First-principles data

With HSE06 on r2SCAN geometries, we obtain for an O atom (bonded to 1 Ga and 2 Zn; to 2 Ga and 2 Zn without the defect; 2.51 Å from the defect) at an O vacancy holding one H (charge -1; as H on metal; the missing O was bonded to 2 Ga and 2 Zn; nearest metals Ga at 1.1 Å, Ga at 1.7 Å, Zn at 2.5 Å, Ga at 3.2 Å and Zn at 3.4 Å) in Ga-Zn-O in the amorphous phase (Ga:Zn at. ratio 2:1) (remark: such values missed their lab check; a learned potential made the glass; metals trap two of the electrons, and in HSE06 such forms are almost never as stable as charge +1; includes a lasting rearrangement of the glass) a NQCC C_Q for ¹⁷O of 4.56 MHz. Calculations on gaseous TeCl with PBE0-D3(BJ) (remark: spin-orbit coupling is treated only roughly) yield an electric dipole moment of 1.35 D, an E_HOMO of -6.43 eV, a calculated H-L gap of 2.10 eV, a ZPVE of 2.4 kJ mol⁻¹, an absolute entropy at 298 K (standard state) of 253 J/(mol K) and a harmonic vibrational frequency of the most intense IR band of 394 1/cm. With LAK on r2SCAN geometries, we obtain for an O atom (bonded to 1 In and 3 Zn at 1.91 to 2.13 Å) in amorphous InGaZnO4 (defect-free, quenched sample 1) (remark: such values missed their lab check; a learned potential made the glass) a NQCC C_Q for ¹⁷O of -1.19 MHz. With r²SCAN, we obtain for interstitial H in amorphous Ga2O3 (charge +1, as a hydroxyl whose O is bonded to Ga at 1.86 Å, Ga at 1.95 Å, with the next O 2.25 Å from H) (remark: a learned potential made the glass; this method's wavenumbers just missed their lab check) a harmonic O-H stretching frequency of 3676 1/cm, an O–H bond length of 0.970 Å and a H Bader charge of 0.60 e. With PBE0-D3(BJ), we obtain for gaseous [HfF4]2 an electric dipole moment of 0.01 D, an E_HOMO of -12.15 eV, a calculated H-L gap of 10.78 eV, a ZPVE of 45.5 kJ mol⁻¹, an absolute entropy at 298 K (standard state) of 506 J/(mol K) and a harmonic vibrational frequency of the most intense IR band of 490 1/cm. Calculations on solid Ti(C18H24N2)(NMe2)2 (C18H24N2 has SMILES CC1(C)CC(C)(C)CC(c2ccc[n-]2)(c2ccc[n-]2)C1) (4 formula units per primitive cell of the P21/c molecular crystal) with rev-vdW-DF2 yield a Ti-N bond length (avg.) of 2.030 Å, a Ti-C bond length (avg.) of 2.383 Å, a shortest intermolecular carbon–hydrogen contact distance of 2.40 Å, a shortest intermolecular hydrogen–hydrogen contact distance of 2.16 Å and a shortest intermolecular nitrogen–hydrogen contact distance of 2.69 Å. With PBE0-D3(BJ), we obtain for gaseous SnCl2(OH2) an electric dipole moment of 2.67 D, an E_HOMO of -7.70 eV, a calculated H-L gap of 5.81 eV, a ZPVE of 71.1 kJ mol⁻¹, an absolute entropy at 298 K (standard state) of 361 J/(mol K) and a harmonic vibrational frequency of the most intense IR band of 610 1/cm. Calculations on the gas-phase dissociative ionization e⁻ + SiCl(OMe)3 → Si(OMe)3 + Cl⁺ + 2 e⁻ with r2SCAN-D4//ωB97X-D3(BJ) (remark: not checked against measurements) yield a thermochemical onset at 0 K of 18.06 eV. With r2SCAN+rVV10, we obtain for HfO2:(Gd,Nb) in the polar Pca2₁ phase, on 6.25% and 6.25% of cation sites respectively (cell and ions relaxed to zero stress, single Hf28Gd2Nb2O64 SQS cell, single-domain state, 1 along the long axis, 3 along P measured from the fluorite phase) (remark: not checked against measurements) a piezoelectric tensor element e33 of -1.51 C/m2, a piezoelectric tensor element e31 of -1.76 C/m2, a piezoelectric tensor element e32 of -1.55 C/m2, a piezoelectric tensor element e15 of -0.25 C/m2 and a piezoelectric tensor element e24 of 0.70 C/m2. With r2SCAN+rVV10, we obtain for the reaction Al-N + NH3 → Al-NH2 + H-N of one molecule with one Al-N bond in AlN in the amorphous state (at one 1.84 Å bond picked as typical, with the attacked Al bonded to 4 N, and the leaving N to 4 Al at angles of 85°, 126° and 129° to the bond, at the transition state) (remark: a learned potential made the glass; other bonds change too; the attacked bond doesn't fully break) a Bader effective charge of the Al being attacked of 2.43 e, a Bader charge on the leaving N atom of -2.25 e, a Bader effective charge of the N atom originating from the molecule of -1.54 e and an AIM charge on the hydrogen atom being transferred of 0.43 e. With ωB97M-V//ωB97X-D3(BJ), we obtain for bond cleavage in isolated CH3OO⁻ giving O2⁻ + CH3 (parent molecule: methylperoxyl radical) (remark: not checked against measurements) a ΔE of dissociation at 0 K of 1.99 eV. Calculations on carbon at an interstitial site in alpha-Al2O3 (R-3c) (charge +3, spin 1/2, about C1 symmetry, nucleus: O with 1 C at 1.36 Å and 3 Al at 1.91 to 2.17 Å, 1.36 Å from the atom with the most spin) with HSE (remark: a lower, rearranged state exists) yield a principal component of A(¹⁷O) with the smallest absolute value of -18.6 MHz, a ¹⁷O A-tensor eigenvalue of intermediate magnitude of -20.3 MHz, a ¹⁷O A-tensor eigenvalue of largest magnitude of -65.6 MHz and a core-polarisation term of the isotropic ¹⁷O HFCC of 10.1 MHz. Calculations on substitutional Cl on the O site in amorphous In-Zn-O (In:Zn = 2:1) (mean of the values at the individual sites) with r²SCAN (remark: a learned potential made the glass; not checked against measurements; some sites trap no further electrons; some of its traps are shallow in r2SCAN, and may ionise in a larger cell) yield an Ec − ε(-/+) of -1.24 eV. With r2SCAN-D4/SMD//B3LYP-D4, we obtain for aqueous-phase Si–Ge bond scission by OH⁻ in the Si(OSiH3)2(GeH3)-GeH3 model cluster for SiGe under native oxide (3 additional explicit H₂O, etchant at 1 mol L⁻¹, associative reaction path) (remark: this method missed its lab check; in ωB97M-V/SMD it lies below a neighboring minimum, so is no barrier from that side) a Gibbs energy of the Si–Ge cleavage transition state (TS2) at 25 °C measured from the reactants at infinite separation of -2.7 kJ mol⁻¹. With LAK, we obtain for intermetallic BaSn (Cmcm) (DFT-r2SCAN optimised structure, c0 < a0 < b0) a ρλ along the a axis at constant λ of 103 ×10⁻¹⁶ Ω m², a resistivity–mean free path product for transport along b, constant-λ approximation of 293 ×10⁻¹⁶ Ω m², a ρ₀λ product along c (constant mean free path approximation) of 64.0 ×10⁻¹⁶ Ω m² and a ratio λ/⟨σ⟩ of mean free path to direction-averaged conductivity (constant λ) of 104 ×10⁻¹⁶ Ω m². Calculations on the reaction GaH(g) + NH2* → NH(GaH2)* (insertion in a surface bond) at a surface Ga atom on otherwise H-covered GaN(0001) (H on three top atoms in four, a neighbouring Ga bears H, 1.05 nm² cell) with HSE06-D3(BJ)//r2SCAN+rVV10 (remark: not checked against measurements; the surface rearranged as it relaxed) yield an activation energy from the adsorbed state of 2.76 eV, a TS energy vs. separated reactants of -0.35 eV and an Ea,rev of 1.82 eV.